Calculated properties

| Formula | Symmetry | Case | Theory | Remark | Result |
|---|---|---|---|---|---|
| La2Rh2Au | P4/mbm | - | r²SCAN | - | theoretical energy band gap 0.00 eV |
| Pd2Au2AgCu2 | C2/m | (001)-oriented surface, d_slab = 11.8 Å | r²SCAN | - | work function Φ 4.75 eV |
| Fe2RuNi2Cu | C2 | - | PBEsol | - | average distance d_avg from Ru to the 12 nearest atoms 2.516 Å; average distance d_avg from Fe to the 12 nearest atoms 2.511 Å |
| IrRh2Co4 | C2/m | (100)-oriented surface, d_slab = 4.2 Å | PBEsol+DMFT | - | largest persistent d-electron local moment in the paramagnet 1.383 Bohr magnetons; largest instantaneous d-shell magnetic moment 1.825 Bohr magnetons; quasiparticle mass enhancement 2.810 |
| VMo3 | - | (010) film, approximately 9 Å thick, {110} in cubic notation, with tantalum replacing the outermost vanadium | vdW-DF3-opt2 | - | mean density of states in a window of roughly ±0.2 eV centred on E_F 0.730 states/eV per atom |
| Ag3NO3Se | R3c | Au(Ag) defect, 1-in-12 replacement | DD-r2SCANH | - | theoretical width of the largest electronic gap close to E_F 2.340 eV; theoretical HOMO-LUMO gap 2.340 eV |
| Hf6Zn7 | R-3m | - | SevenNet-0 (machine-learned potential) | - | lowest zone-center optical phonon frequency (negative if imaginary) 50.39 cm^-1 |
| Sc4AsSbBi2 | P2/m | neutral V(Bi) defect (site 2 of 2), 32 atoms per supercell | PBEsol | - | mean density of states in a window of roughly ±0.4 eV centred on E_F 0.361 states/eV per atom |
| Sr2Pt4CuAl3 | P-4m2 | Zn substituting for Al (4-fold site), 1 in 12 | LDA | doubtful: it includes the strain energy of another functional's geometry | substitution energy 0.78 eV |
| VCr2Pt8 | Immm | (001)-oriented surface, d_slab = 5.8 Å | r2SCAN+rVV10 | - | work function Φ 5.08 eV |
| Sc2SbBi | Pbcm | (010) surface, 7.2 Å film | LDA | - | theoretical energy band gap 0.00 eV |
| Pd6ZnIn5 | C2/m | (010)-oriented surface, d_slab = 13.7 Å | r2SCAN+SOC | doubtful: the k-mesh, or the interpolation on it, may be too coarse | mean density of states in a window of roughly ±0.2 eV centred on E_F 0.390 states/eV per atom |
| LaIrPdGa2 | P4/nmm | (100)-oriented surface, d_slab = 6.4 Å | r²SCAN | doubtful | mean density of states in a window of roughly ±0.2 eV centred on E_F 0.517 states/eV per atom |
| VPd | P4/mmm | (110)-oriented surface, d_slab = 3.8 Å | PBEsol | - | mean density of states in a window of roughly ±0.2 eV centred on E_F 1.441 states/eV per atom |
| Ba2Pb | Pnma | (001)-oriented surface, d_slab = 21.2 Å | r2SCAN+rVV10 | - | surface energy σ 0.84 J/m² |
| MgSnP | - | (10-11) film, around 8 Å in thickness, indices relative to the ordered structure's axes, outermost Sn exchanged for Ge | PBEsol | - | average nearest-neighbor distance 2.408 Å; geometric thickness (center to center of the outermost atoms) 6.296 Å; shortest interatomic distance between a substituted site and the remainder of the film 2.267 Å |
| Rh2Pd7 | P-31m | (10-10) surface, 16.3 Å film | r²SCAN | - | theoretical energy band gap 0.00 eV |
| Y2NbIr3 | P63/mmc | Hf(Nb) defect, 1-in-6 replacement | r²SCAN | - | substitution energy -0.57 eV |
| Ti4Nb2Mo | P-1 | (001) surface, 12.1 Å film | HSE06 | - | mean density of states in a window of roughly ±0.2 eV centred on E_F 0.956 states/eV per atom |
| CuIn5 | I4/mcm | - | PBEsol | - | mean density of states in a window of roughly ±0.4 eV centred on E_F 0.368 states/eV per atom |
| SrSiO3 (strontium metasilicate) | R-3m | - | revTPSS | - | directional harmonic mean hole mass ⟨1/m_h*⟩⁻¹ 1.339 m₀ |
| AsP | P21/m | sheet, 4 layers thick | r2SCAN+D3(BJ) | - | conduction band minimum below the vacuum level 4.44 eV |
| In5Ga2Sn4 | C2/m | neutral Ga vacancy, 33-atom cell | r2SCAN+D3(BJ)-ATM | - | mean density of states in a window of roughly ±0.4 eV centred on E_F 0.444 states/eV per atom |
| Ge2SSe | P3m1 | neutral V(Ge) defect (site 5 of 6), supercell size: 48 atoms, reference: pure elements | MACE-MPA-0 (machine-learned potential) | - | E_form -0.26 eV |
| Sr2LuNbO6 double perovskite | - | - | HSE06 | - | formation energy -3.21 eV per atom |
| Ba2PN3 | P-1 | (001) surface, 6.3 Å film | PBEsol | - | surface energy σ 0.70 J/m² |
| Ta5VSn2 | P-4m2 | In substituting for Sn, 1 in 8 | r²SCAN | - | substitution energy 0.69 eV |
| YAgAl4Ge2 | R-3m | - | PBEsol | - | mean density of states in a window of roughly ±0.4 eV centred on E_F 0.242 states/eV per atom |
| Ga6PSb4As | C2 | - | HSE06 | - | cell volume per atom 26.3 A^3/atom |
| Mg4ZnSn3 | P4/mmm | (110) surface, 11.3 Å film | PET-OMAD-S (machine-learned potential) | - | surface energy σ 0.59 J/m² |
| GeBi4S7 | Cm | - | HSE06 | - | theoretical width of the largest electronic gap close to E_F 1.319 eV; theoretical HOMO-LUMO gap 1.319 eV |
| Au2Cu2SnSb | I4mm | neutral V(Au) defect (next to 1 Au, 4 Cu, 4 Sb and 1 Sn), supercell size: 30 atoms, reference: pure elements | r²SCAN | - | E_form 0.63 eV |